Simulation summary

r²SCAN run on CaTaSbO6 (P-31c), at 300 K finished: phonon thermal conductivity in the a direction inside one 100 nm grain = 5.2 W/m·K, lattice thermal conductivity along the b axis within a single 100 nm grain = 5.2 W/m·K, c-axis κ_ph within one 100 nm crystallite = 2.2 W/m·K